Calculated properties

film of a-Sc2Sn2O7 on 4H-SiC | r2SCAN with hybrid band edges (remark: a learned potential made the glass) | ΔE_v (barrier for holes) 2.14 eV
MnNb/a-Al2O3 | r2SCAN with HSE06 band edges (remark: a learned potential made the glass; doubtful) | Schottky barrier Φ_p 4.45 eV
PbTi/a-Al2O3 | r2SCAN with HSE06 band edges (remark: a learned potential made the glass; doubtful) | Schottky barrier Φ_p 4.27 eV
LaTi on amorphous HfO2 | r2SCAN with HSE06 band edges (remark: a learned potential made the glass; doubtful) | Schottky barrier Φ_p 4.61 eV
Ca3Mo on amorphous Al2O3 | r2SCAN with HSE06 band edges (remark: a learned potential made the glass; doubtful) | Schottky barrier Φ_p 5.07 eV
NiRu/a-HfO2 | r2SCAN with HSE06 band edges (remark: a learned potential made the glass; doubtful) | Schottky barrier Φ_p 3.49 eV
Pt(100) on PbS(100) | r2SCAN+rVV10 with HSE06 band edges (remark: this method failed a lab check: a barrier's change between two metals on one substrate) | Schottky barrier Φ_p 0.433 eV
Zr3Ni/a-SiO2 | r2SCAN with HSE06 band edges (remark: a learned potential made the glass; doubtful) | Schottky barrier Φ_p 5.75 eV
single-layer Bi2Se3 on a TiN(100) electrode | r2SCAN+rVV10 with HSE06 band edges (remark: this method failed a lab check: a barrier's change between two contacts, against spectra) | Schottky barrier Φ_p 1.96 eV
Hf3Sr on amorphous ZrO2 | r2SCAN with HSE06 band edges (remark: a learned potential made the glass; doubtful) | Schottky barrier Φ_p 4.33 eV
amorphous Y0.5Zr0.5O1.5N0.17 on 4H-SiC | r2SCAN with hybrid band edges (remark: a learned potential made the glass) | ΔE_v (barrier for holes) 1.85 eV
Au(110) on Pb2ZrTiO6(100) [perovskite (110)], lattice match 2 | r2SCAN+rVV10 with HSE06 band edges (remark: this method failed a lab check: a barrier's change between two metals on one substrate) | Schottky barrier Φ_p 2.06 eV